Simulation summary

| Crystal | Space group | System | Method | Remark | Result |
|---|---|---|---|---|---|
| C (carbon) | Fd-3m, no. 227 | Mn interstitial migration, path: the lowest for long-range travel, charge 0 | DFT (PBEsol) | a change of spin could lower the barrier; the same calculation in r2SCAN missed its lab check | ΔVm (> 0 if the migration barrier rises under compression) 1.3 Å^3; ∂Em/∂ε_biax in the (001) plane, tensile strain positive -63 meV/%; lower limit over orientations of the slope of hopping barrier versus tensile strain, uniaxial loading along [110] -197 meV/%; maximum strain derivative of the migration barrier over orientations, uniaxial stress along [110] (tensile strain positive) 134 meV/% |
| 4H-silicon carbide | - | Au interstitial migration, path: the lowest for long-range travel within one plane, charge -1 | r2SCAN meta-GGA | a rival form or path lies close; not checked against measurements | ΔVm (> 0 if the migration barrier rises under compression) 4.0 Å^3; ∂Em/∂ε_biax in the (001) plane, tensile strain positive -115 meV/%; lower limit over orientations of the slope of hopping barrier versus tensile strain, uniaxial loading along [100] -127 meV/%; maximum strain derivative of the migration barrier over orientations, uniaxial stress along [100] (tensile strain positive) 82 meV/% |
| wurtzite ZnO | P63mc | Cu migration by the vacancy mechanism, path: the lowest for long-range travel within one plane, on Zn's site, paired with a vacancy of Zn, charge -2 | HSE06 hybrid DFT | a rival form or path lies close; not checked against measurements | ΔVm (> 0 if the migration barrier rises under compression) -5.4 Å^3 |
| Rh (rhodium) | - | N interstitial migration, path: the lowest for long-range travel | DFT (PBEsol) | this method missed its lab check | ΔVm (> 0 if the migration barrier rises under compression) 2.6 Å^3; dE_m/dε for in-plane biaxial strain, (111) plane (ε > 0 in tension, min. over orientations) -215 meV/%; strain derivative of the migration barrier for biaxial strain in the (111) plane (tensile positive), maximum over orientations -22 meV/%; slope of the hopping barrier versus tensile strain for uniaxial loading along [100] -19 meV/% |
| Al (aluminum) | - | vacancy-assisted diffusion of substitutional Pd on Al sites, path: the lowest for long-range travel | RPBE | a rival form or path lies close; the same calculation in PBEsol missed its lab check | ΔVm (> 0 if the migration barrier rises under compression) 5.4 Å^3; dE_m/dε for in-plane biaxial strain, (111) plane (ε > 0 in tension, min. over orientations) -46 meV/%; strain derivative of the migration barrier for biaxial strain in the (111) plane (tensile positive), maximum over orientations -9 meV/%; lower limit over orientations of the slope of hopping barrier versus tensile strain, uniaxial loading along [100] -40 meV/%; maximum strain derivative of the migration barrier over orientations, uniaxial stress along [100] (tensile strain positive) 9 meV/% |
| MgO (magnesium oxide) | - | Ga interstitial migration, path: the lowest for long-range travel, charge +3 | HSE06 hybrid DFT | a rival form or path lies close; not checked against measurements | ΔVm (> 0 if the migration barrier rises under compression) 0.6 Å^3; dE_m/dε for in-plane biaxial strain, (001) plane (ε > 0 in tension, min. over orientations) -321 meV/%; strain derivative of the migration barrier for biaxial strain in the (001) plane (tensile positive), maximum over orientations 147 meV/%; lower limit over orientations of the slope of hopping barrier versus tensile strain, uniaxial loading along [110] -161 meV/%; maximum strain derivative of the migration barrier over orientations, uniaxial stress along [110] (tensile strain positive) 70 meV/% |
| hexagonal La2O3 | P-3m1 | Zr migration by the vacancy mechanism, path: the lowest for long-range travel within one plane, on La's site, paired with a vacancy of La, charge -2 | HSE06 hybrid DFT | a rival form or path lies close; not checked against measurements | ΔVm (> 0 if the migration barrier rises under compression) 8.8 Å^3; ∂Em/∂ε_biax in the (001) plane, tensile strain positive -41 meV/%; lower limit over orientations of the slope of hopping barrier versus tensile strain, uniaxial loading along [100] -40 meV/%; maximum strain derivative of the migration barrier over orientations, uniaxial stress along [100] (tensile strain positive) 10 meV/% |
| GaN (gallium nitride) | - | Mg interstitial migration, path: the lowest for long-range travel, charge +2 | r2SCAN meta-GGA | a rival form or path lies close; not checked against measurements | ΔVm (> 0 if the migration barrier rises under compression) 5.3 Å^3; ∂Em/∂ε_biax in the (001) plane, tensile strain positive -175 meV/%; slope of the hopping barrier versus tensile strain for uniaxial loading along [100] -59 meV/% |